Simulation summary

Within r²SCAN, Rb2NpSi3O9 in P63/m is found to have a m*$_{DOS}$ (electrons) of 12 m_0, an effective density of states for electrons at T = 300 K of 1e+21 cm⁻³, an energy difference from the first conduction band to the next with the same spin of 0.00 eV, an opposite-spin CB edge relative to the overall CB minimum of 0.27 eV, a hole effective mass of 14 m_0 and a hole density-of-states effective mass of 15 m_0.

Ni$_4$SrP$_2$ in R$\bar{3}$m, no. 166 was studied in r²SCAN, where its mean atomic volume equals 14.4 Å3/atom.

Sc5Ni2 in Ibam was studied in r²SCAN, where its density of states at the Fermi level equals 0.89 per eV per atom.

NiPd6Zn in P4/mmm was studied in r²SCAN, where its elastic constant C$_{11}$ equals 212 GPa, its elastic constant C$_{12}$ equals 157 GPa, its elastic constant C$_{13}$ equals 160 GPa, its elastic constant C$_{33}$ equals 209 GPa, its elastic constant C$_{44}$ equals 77.5 GPa and its elastic constant C$_{66}$ equals 72.1 GPa.

SnPd$_5$Ca$_2$Ge$_2$ in P4/mbm, no. 127 was studied in r²SCAN, where its density of states at the Fermi level equals 0.42 per eV per atom.

Within r²SCAN, PdCdCuO$_4$ in Imma, no. 74 is found to have a net spin moment of 0.00 μ_B/atom.

Within r²SCAN, PdKFr$_2$F$_6$ in I4/mmm, no. 139 is found to have a n(K 3p) per atom summed over filled states of 6.0, a mean energy of the filled potassium 3p states measured from the valence band edge of -11.97 eV, a n(Pd 4d) per atom summed over filled states of 7.9, a mean energy of the filled palladium 4d states measured from the valence band edge of -3.08 eV, a n(F 2p) per atom summed over filled states of 5.7 and a mean energy of the filled fluorine 2p states measured from the valence band edge of -3.52 eV.

Sn$_2$AuPtLa in P2$_1$/m, no. 11 was studied in r²SCAN, where its interband contribution to ε$_2$ at 0.5 eV equals 39, its interband contribution to ε$_2$ at 0.75 eV equals 28, its interband contribution to ε$_2$ at 1 eV equals 18, its interband contribution to ε$_2$ at 1.25 eV equals 15, its interband contribution to ε$_2$ at 1.5 eV equals 16 and its interband contribution to ε$_2$ at 2 eV equals 17.

AuRh$_3$Ba$_8$ in R$\bar{3}$m, no. 166 was studied in r2SCAN+rVV10, where its mean atomic volume equals 42.3 Å3/atom.

Within r2SCAN+U, CdV$_2$P$_4$O$_{14}$ in P$\bar{1}$, no. 2 is found to have a cadmium electric field gradient (V$_{zz}$) of 12.3 ×10²¹ V/m² and an asymmetry parameter η of the Cd EFG tensor of 0.10.

Rb2TeSe4 in C2/m was studied in r2SCAN+rVV10, where its B/G ratio equals 1.77, its longitudinal sound velocity equals 2.84 km/s, its transverse sound velocity equals 1.61 km/s, its Debye-averaged speed of sound equals 1.79 km/s, its Debye characteristic temperature equals 168 K and its glass limit of κ$_{lat}$ equals 0.34 W m⁻¹ K⁻¹.

Within r²SCAN, SrO$_2$ in Pnma, no. 62 is found to have a m$_e$* along c of 0.35 m_0, an electron effective mass along a of 0.76 m_0 and an effective electron mass in the b direction of 5.2 m_0.